Computed values

r²SCAN+U gives Fe$_9$O$_{10}$ (#2) a magnetic moment of 0.32 μB/atom.
r²SCAN predicts that the (012) Nd$_2$CuGe$_3$ surface (#69) has an electron work function of 3.78 eV.
r²SCAN gives CrIr3 (P63/mmc) a density ρ of 19.08 g cm⁻³, a formation energy with respect to competing phases of 41 meV/atom, a cohesion energy of 6.42 eV/atom and a DOS at E$_F$ of 0.66 per eV per atom.
r²SCAN gives the (211) GdMnB$_4$ surface (#55) a molecular NH$_3$ adsorption energy (DFT, r2SCAN) of -1.00 eV.
the study of adsorption in HSE06 (starting from r²SCAN's structures) gives the (103) LaPd$_2$P$_2$ surface (#139) an energy of hydrogen adsorption with the Heyd–Scuseria–Ernzerhof (HSE06) functional of -0.264 eV, a HSE06 adsorption energy of CO of -0.47 eV and a HSE06 adsorption energy of H relative to that of CO of 0.21 eV.
r²SCAN+rVV10 predicts that ZnGaSbTe (#160) has a density ρ of 5.63 g cm⁻³, a formation energy with respect to competing phases of 25 meV/atom and a cohesion energy of 2.85 eV/atom.
r²SCANh gives ordered HfSn$_{0.875}$Ge$_{0.125}$O$_4$ (#69) a magnetic moment of 0.00 μB/atom.
r²SCAN predicts that Li$_{32}$MnTa$_{31}$O$_{64}$ (#187) (remark: the magnetic order is undecided) has a largest site-resolved magnetic moment of 3.45 μB and a saturation magnetic polarisation J$_s$ of 0.02 T.
r²SCAN predicts that the (221) L12 ScPd$_3$ surface has a surface energy σ of 1.78 J/m2.
r²SCAN+rVV10 gives wolframite-type ScTaO4 (P2/c) an average electron effective mass of 2.31 m_e.
LDA gives the (2-1-11) Hf$_6$C surface (#162) an electron work function of 4.12 eV.
r²SCAN predicts that the dilute limit of Al doping in Ti$_5$TaN$_6$ (#12) has an E$_{sol}$(Al_N) of 6.58 eV, an E$_{sol}$(Al_N) at the solubility limit of 7.51 eV and a ΔV per Al-for-N substitution of 12.9 Å³.
r²SCAN gives the (001) ordered PbZr$_{0.5}$Ti$_{0.5}$O$_3$ surface (#107) a surface energy σ of 0.75 J/m2.
r²SCAN predicts that MnCo5Al6 (P4/mmm) has an average volume per atom of 11.7 Å³/atom.
r²SCAN+rVV10 gives ZrAuIn (#216) a G of 57 GPa and an E of 149 GPa.
PBEsol gives TaBe (#63) a theoretical bandgap energy of 0.00 eV.
r²SCAN+rVV10 predicts that CoCr$_2$Se$_4$ (#12) has an average volume per atom of 18.6 Å³/atom.
PBEsol predicts that the (10-10) Nb$_2$CP MAX phase surface has a surface energy σ of 2.11 J/m2.
r²SCAN predicts that the (010) CdIn$_2$SeS$_3$ surface (#44) has a surface energy σ of 0.56 J/m2.
r²SCAN gives KBaRhH6 (F-43m) a theoretical bandgap energy of 3.23 eV.
HSE06 gives Ca3Ir(CN)3 (P63/m) a theoretical minimum vertical gap between the valence and conduction bands of 1.79 eV and a bandgap calculated with spin–orbit coupling (SOC) of 1.43 eV.
r²SCAN gives Sc$_7$NbW$_{12}$O$_{48}$ (#1) (remark: the magnetic order is undecided) a magnetic moment of 0.03 μB/atom.
r²SCAN predicts that ordered Mg$_{0.5}$Hg$_{0.5}$Se$_{0.5}$S$_{0.5}$ (#160) has a density ρ of 5.36 g cm⁻³, a formation energy with respect to competing phases of 78 meV/atom and a cohesion energy of 2.81 eV/atom.
r²SCAN gives the (021) Sr$_{17}$Cu$_{18}$ZnP$_{18}$ surface (#5) a surface energy σ of 0.91 J/m2.
r²SCAN gives La$_3$Ga$_5$HfO$_{14}$ (#150) a formation energy per atom of -2.89 eV/atom.
r²SCAN predicts that hcp Zn (P63/mmc) has a density ρ of 7.57 g cm⁻³, a cohesion energy of 1.47 eV/atom and a DOS at E$_F$ of 0.183 per eV per atom. Measurements on it find a density of 7130 kg/m³ (293 K) and a cohesive energy of 1.35 eV per atom (hcp, 0 K).
r²SCAN predicts that the (0001) surface of WRu3 (P63/mmc) has a surface energy σ of 2.59 J/m2.
r²SCAN predicts that half-Heusler ScNiSb (elements: metals) (remark: another defect is cheaper) has a formation energy of the most stable exchange antisite pair of 6.48 eV.
r²SCAN+rVV10 predicts that ScMgB (#164) has an incompressibility of 78 GPa.
r²SCAN gives BaRu2B2 (I4/mmm) a magnetic moment of 0.00 μB/atom.
r²SCAN predicts that γ-Zn$_3$(PO$_4$)$_2$ has a formation energy per atom of -2.13 eV/atom. Measurements on Zn3(PO4)2 (phase not stated) find a formation enthalpy of -2892 kJ/mol (298 K).
r²SCAN gives the (011) Na$_4$CrO$_4$ surface (#2) a ΔE$_{ads}$(OH) at the r²SCAN level of -0.73 eV, a ΔE$_{ads}$(OOH) at the r²SCAN level of 2.30 eV and a r2SCAN adsorption energy difference (OH minus OOH) of -3.035 eV.